DFT results

We ran Boltzmann equation in r2SCAN on CuZn2GaS4 in I-42m and found that its wave-like tunneling fraction of the lattice thermal conductivity at 300 K from the Boltzmann transport equation with r2SCAN is 1.35 %, its ratio of largest to smallest principal lattice thermal conductivity at 300 K from the phonon Boltzmann equation at the r²SCAN level is 1.07, its smallest principal value of the lattice thermal conductivity tensor at 300 K from the Boltzmann transport equation with r²SCAN is 15.75 W/m·K, its mean relative spectral width of the phonon modes at 300 K from Boltzmann transport theory at the r²SCAN level is 2.30 % and its orientationally averaged κ_lat at 300 K from r2SCAN is 16.1 W/m·K.
We ran r2SCAN+U+rVV10 on In2V2O7 in Pnma, No. 62 and found that its maximum atomic magnetic moment μ_max is 0.81 μ_B, its magnetization is 0.20 T and its energy gain of the FM state over the most stable alternative spin configuration is 3 meV per magnetic atom.
When Ca2Au3In4Si2 in Cmmm, No. 65 is calculated with Eliashberg theory (on r2SCAN's linear response, with PBEsol's spin-orbit correction), the r2SCAN electronic specific heat coefficient γ, including any spin-orbit correction is 14.26 mJ/(mol K²), the Tc (anisotropic Eliashberg, r2SCAN, any SOC correction included) is 1.7 K, the electron-phonon interaction constant λ is 0.527, the isotropic Eliashberg Tc (r2SCAN, SOC-corrected where applicable) is 1.0 K, the spread of the SC gap Δ(k) over the FS (r2SCAN, incl. any SOC correction) is 115 % and the clean-limit London penetration depth (r2SCAN, with any spin-orbit correction) is 49 nm.
We ran Boltzmann equation in the hybrid HSE06 on AgCd2InS4 in Pmn21 (temperature: 300) and found that its directionally averaged HSE06 κL at 300 K is 3.54 W/m·K, its lattice contribution to the thermal conductivity at 300 K, minimized over direction (Boltzmann equation, HSE06 hybrid functional) is 3.35 W/m·K, its highest-to-lowest directional ratio of lattice thermal conductivity κl at 300 K obtained by solving the BTE with HSE06 is 1.14, its mean relative phonon linewidth at 300 K (BTE, HSE06) is 1.76 % and its κC/(κP + κC) at 300 K (phonon BTE, HSE06) is 3.07 %.
We ran r2SCAN on Li3CuNb4O12 in P1 and found that its ΔEf is -2.62 eV per atom.
We ran r2SCAN+rVV10 on the ordered CdSe0.8S0.2(100) surface in Imm2, No. 44 and found that its surface energy per unit area is 0.49 J/m2.
When RbNbCl6 in C2/c, No. 15 is calculated with DD-r2SCANH with spin-orbit coupling, the theoretical energy band gap is 4.41 eV.
We ran r2SCAN on Sr2Bi3Nb3O14 in P-1, No. 2 and found that its ΔEf is -2.47 eV per atom.
We ran HSE06 on KGdO2 in R-3m and found that its theoretical energy band gap is 5.36 eV.
When CuTi2O5 in C2/c is calculated with r2SCAN, the incompressibility is 171 GPa.
We ran r2SCAN+U on the (10-13) surface of Mg2Mo3O8 in P63mc (remark: may be polar) and found that its surface energy per unit area is 1.45 J/m2.
When Zr4AlGe in I422 is calculated with r2SCAN, the energy width of the hyperbolic regime is 0.00 eV, the chroma in the L*a*b* color space is 1, the L* is 76, the a* value is 1, the b* is -1 and the lowest plasma energy ħω_p over all polarisations is 3.09 eV.